First-principles data

| formula | space group | method | result |
|---|---|---|---|
| La2ScAu3Al4 | P-4m2 | DFT (r2SCAN) | plasma frequency ω_p 3.52 eV; √⟨v_F²⟩ 3.85 ×10⁵ m/s; product of electrical resistivity ρ and carrier mean free path λ 17.1 ×10⁻¹⁶ Ω m²; min. plasma freq. 2.24 eV; maximum plasma energy ħω_p 4.01 eV; ρλ product along the best axis 13.8 ×10⁻¹⁶ Ω m² |
| intermetallic ZnInGa | C2/m | DFT (r2SCAN) | plasma frequency ω_p 7.62 eV; √⟨v_F²⟩ 11.7 ×10⁵ m/s; product of electrical resistivity ρ and carrier mean free path λ 10.6 ×10⁻¹⁶ Ω m²; min. plasma freq. 6.50 eV; maximum plasma energy ħω_p 8.37 eV; ρλ product along the best axis 9.04 ×10⁻¹⁶ Ω m² |
| BaMg6Ga2 | P4/mmm | DFT (r2SCAN) | plasma frequency ω_p 5.07 eV; √⟨v_F²⟩ 7.99 ×10⁵ m/s; product of electrical resistivity ρ and carrier mean free path λ 16.3 ×10⁻¹⁶ Ω m²; min. plasma freq. 4.84 eV; maximum plasma energy ħω_p 5.50 eV; ρλ product along the best axis 15.0 ×10⁻¹⁶ Ω m² |
| intermetallic SrSc2Pd3 | P4/mmm | DFT (r2SCAN) | plasma frequency ω_p 5.22 eV; √⟨v_F²⟩ 5.96 ×10⁵ m/s; product of electrical resistivity ρ and carrier mean free path λ 11.5 ×10⁻¹⁶ Ω m²; min. plasma freq. 4.46 eV; maximum plasma energy ħω_p 5.56 eV; ρλ product along the best axis 10.6 ×10⁻¹⁶ Ω m² |
| LiMn2ZrSe6 | P-3m1 | r²SCAN+rVV10 | plasma frequency ω_p 1.69 eV; √⟨v_F²⟩ 3.45 ×10⁵ m/s; product of electrical resistivity ρ and carrier mean free path λ 64.4 ×10⁻¹⁶ Ω m²; min. plasma freq. 0.69 eV; maximum plasma energy ħω_p 2.02 eV; ρλ product along the best axis 46.5 ×10⁻¹⁶ Ω m² |
| dysprosium copper antimonide DyCuSb2 | P4/nmm | DFT (r2SCAN) | plasma frequency ω_p 5.10 eV; √⟨v_F²⟩ 8.78 ×10⁵ m/s; product of electrical resistivity ρ and carrier mean free path λ 19.4 ×10⁻¹⁶ Ω m²; min. plasma freq. 2.29 eV; maximum plasma energy ħω_p 6.04 eV; ρλ product along the best axis 14.5 ×10⁻¹⁶ Ω m² |
| Gd3NiSi2 | Pnma | DFT (r2SCAN) | plasma frequency ω_p 1.69 eV; √⟨v_F²⟩ 2.31 ×10⁵ m/s; product of electrical resistivity ρ and carrier mean free path λ 42.6 ×10⁻¹⁶ Ω m²; min. plasma freq. 0.87 eV; maximum plasma energy ħω_p 2.64 eV; ρλ product along the best axis 18.3 ×10⁻¹⁶ Ω m² |
| Sc5Ru4Pd | P4/mmm | DFT (r2SCAN) | plasma frequency ω_p 5.42 eV; √⟨v_F²⟩ 6.04 ×10⁵ m/s; product of electrical resistivity ρ and carrier mean free path λ 11.0 ×10⁻¹⁶ Ω m²; min. plasma freq. 5.18 eV; maximum plasma energy ħω_p 5.54 eV; ρλ product along the best axis 10.3 ×10⁻¹⁶ Ω m² |
| bismuth tin telluride BiSn4Te5 | I4/m | r²SCAN+rVV10 | plasma frequency ω_p 3.92 eV; √⟨v_F²⟩ 6.25 ×10⁵ m/s; product of electrical resistivity ρ and carrier mean free path λ 22.2 ×10⁻¹⁶ Ω m²; min. plasma freq. 3.84 eV; maximum plasma energy ħω_p 3.97 eV; ρλ product along the best axis 20.5 ×10⁻¹⁶ Ω m² |
| silver tin selenide AgSn2Se4 | I-4 | r²SCAN+rVV10 | plasma frequency ω_p 2.42 eV; √⟨v_F²⟩ 4.26 ×10⁵ m/s; product of electrical resistivity ρ and carrier mean free path λ 37.4 ×10⁻¹⁶ Ω m²; min. plasma freq. 0.62 eV; maximum plasma energy ħω_p 2.94 eV; ρλ product along the best axis 25.7 ×10⁻¹⁶ Ω m² |
| intermetallic Ca2Pt4ZnSn3 | P-4m2 | DFT (r2SCAN) | plasma frequency ω_p 4.59 eV; √⟨v_F²⟩ 5.75 ×10⁵ m/s; product of electrical resistivity ρ and carrier mean free path λ 14.2 ×10⁻¹⁶ Ω m²; min. plasma freq. 3.15 eV; maximum plasma energy ħω_p 5.16 eV; ρλ product along the best axis 11.1 ×10⁻¹⁶ Ω m² |
| CuAg2Zn6 | Cmmm | DFT (r2SCAN) | plasma frequency ω_p 7.50 eV; √⟨v_F²⟩ 11.0 ×10⁵ m/s; product of electrical resistivity ρ and carrier mean free path λ 10.3 ×10⁻¹⁶ Ω m²; min. plasma freq. 7.03 eV; maximum plasma energy ħω_p 7.89 eV; ρλ product along the best axis 9.61 ×10⁻¹⁶ Ω m² |
| intermetallic YZrGa | P4/nmm | DFT (r2SCAN) | plasma frequency ω_p 3.04 eV; √⟨v_F²⟩ 3.34 ×10⁵ m/s; product of electrical resistivity ρ and carrier mean free path λ 19.5 ×10⁻¹⁶ Ω m²; min. plasma freq. 2.32 eV; maximum plasma energy ħω_p 3.34 eV; ρλ product along the best axis 16.6 ×10⁻¹⁶ Ω m² |
| intermetallic Hf6PtBi2 | P-62m | DFT (r2SCAN) | plasma frequency ω_p 3.39 eV; √⟨v_F²⟩ 4.41 ×10⁵ m/s; product of electrical resistivity ρ and carrier mean free path λ 19.1 ×10⁻¹⁶ Ω m²; min. plasma freq. 1.54 eV; maximum plasma energy ħω_p 5.46 eV; ρλ product along the best axis 7.43 ×10⁻¹⁶ Ω m² |
| LaRuGa3 | Pm-3m | DFT (r2SCAN) | plasma frequency ω_p 2.64 eV; √⟨v_F²⟩ 4.77 ×10⁵ m/s; product of electrical resistivity ρ and carrier mean free path λ 34.0 ×10⁻¹⁶ Ω m² |
| Sc5Mg2Rh2In | P4/mbm | DFT (r2SCAN) | plasma frequency ω_p 2.72 eV; √⟨v_F²⟩ 2.83 ×10⁵ m/s; product of electrical resistivity ρ and carrier mean free path λ 21.8 ×10⁻¹⁶ Ω m²; min. plasma freq. 2.40 eV; maximum plasma energy ħω_p 3.28 eV; ρλ product along the best axis 19.5 ×10⁻¹⁶ Ω m² |